Task: estimate the r2SCAN on HSE06 geometries result for an Au interstitial defect in alpha-quartz silica (space group No. 154) (charge 0, spin 1/2, about C1 symmetry, nucleus: O with 2 Si at 1.63 to 1.64 Å and 1 Au at 2.33 Å, 2.33 Å from the atom with the most spin) (remark: this charge is never the stable one; in a test radical the isotropic part was over 25% off the all-electron value).
Answer: Fermi contact hyperfine coupling a_iso of ¹⁷O -42.5 MHz and electron–nuclear dipolar coupling constant T for ¹⁷O (A∥ = A_iso + 2T) -6.47 MHz

Q: What does RPBE on r2SCAN+rVV10 geometries give for a single Pt adatom on free-standing pristine graphene under 2% biaxial tensile strain (remark: not checked against measurements; assumes that the spin changes freely)?
A: The energy barrier for passing through the monolayer from the landing site is 8.73 eV.